Calculated properties

Compound	Space group	System	Method	Remark	Result
Mg₂LaY₂	Cmcm, orthorhombic	(001) face, film thickness 11.0 Å	HSE12s	-	E_vac − EF 3.36 eV
ordered PbSe₀.₅Te₀.₅	Pm, monoclinic	substitutional As on the Te site (site 3 of 3), site fraction 1/6	LDA	doubtful	substitution energy 0.84 eV
wolframite-type GaTaO4	P2/c	-	SevenNet-0+D3(BJ) (machine-learned potential)	without LO-TO splitting	highest optical phonon frequency at Γ 796 cm^-1
Ta₅W	Cmmm, orthorhombic	neutral W-site vacancy, Ta-rich environment, 24 atoms per supercell	r2SCAN+SOC	doubtful: it includes the strain energy of another functional's geometry	E_form 3.23 eV
Zr3Ti3Ge2Si	P31m	Sb substituting for Ge, 1 in 12	r²SCAN	-	substitution energy 0.08 eV
ScInS3	-	neutral S vacancy (next to 1 In and 2 Sc) in a sheet, 20-atom cell	HSE	doubtful	ionization potential (IP) 6.61 eV
FeNi3P2	C2/c	(110) surface, 13.5 Å film	BEEF-vdW	doubtful: it includes the strain energy of another functional's geometry	γ_surf 1.45 J/m2
Cs2ZnF5	P4/mmm	-	r²SCAN	-	atomic volume 21.3 Å³/atom
CaNiGa₂	Cmcm, orthorhombic	(001) face, film thickness 6.9 Å	r2SCAN+rVV10	-	E_vac − EF 4.05 eV
WCo	R3̄m, rhombohedral	(112̄0) face, film thickness 8.0 Å	MS0	-	N(E) within ~0.2 eV of EF 0.882 states/eV per atom; spin polarization ratio near the Fermi energy -10.58 %; largest local magnetic moment (spin contribution) 1.613 μ_B
KCuF3	Pm-3m	Cl substituting for F, 16.7% Cl	r²SCAN	-	N(E) within ~0.4 eV of EF 0.323 states/eV per atom
Ti₂Cu₃Al	P6₃/mmc, hexagonal	substitutional Sn on the Al site, site fraction 1/6	MACE-MPA-0 (machine-learned potential)	-	substitution energy 0.49 eV
YScPd	P31m, trigonal	neutral Sc-site vacancy, 27 atoms/cell	r²SCAN	-	N(E) within ~0.4 eV of EF 1.017 states/eV per atom
MnPtS₄	P2/m, monoclinic	-	r2SCAN+rVV10	-	crystal density 5.561 g/cm³; mean nearest-neighbor separation 2.359 Å; unit-cell edge length a 5.477 Å; b 3.462 Å; c-axis lattice parameter 5.956 Å; β angle of the conventional unit cell 90.28 °
RuNi₄Al₅	P4/mmm, tetragonal	(110) face, film thickness 4.1 Å	r²SCAN	-	γ_surf 1.95 J/m2
Zr₆Sn₂O	P4/mnc, tetragonal	-	HSE	-	N(E) within ~0.4 eV of EF 0.487 states/eV per atom